crystal & system & functional & remark & initial-state O 1s binding energy relative to the average for oxygen in the defect-free film [eV] & initial-state oxygen 1s core-electron binding energy minus that of the same atom without the defect [eV] \\
\hline
InGaZnO$_4$ (amorphous) & O atom (bonded to 1 Ga and 3 Zn; 2.62 Å from the defect) at an O vacancy holding one H (charge -1; as H on metal; the missing O was bonded to 1 In, 1 Ga and 2 Zn; nearest metals Ga at 1.7 Å, Zn at 2.0 Å, Zn at 2.4 Å, In at 3.1 Å and Ga at 3.2 Å) & DFT-r2SCAN & not checked against measurements; a learned potential made the glass; it may ionize in a larger cell; metals trap two of the electrons, and in HSE06 such forms are almost never as stable as charge +1; without the cell's charged background, about 0.2 eV higher per unit of positive charge; with the core hole its sign may differ & 0.68 & -0.10 \\